Y$_{3}$CuO$_{6}$ (space group #2), substitutional nitrogen on the oxygen site (N$_\text{O}$), site 2i at 0.15 0.29 0.39 / HSE06 / ε(+2/+3) − E$_{v}$ 0.10 eV / E$_{c}$ − ε(+2/+3) 2.15 eV / ε(-1/0) − E$_{v}$ 2.08 eV / E$_{c}$ − ε(-1/0) 0.18 eV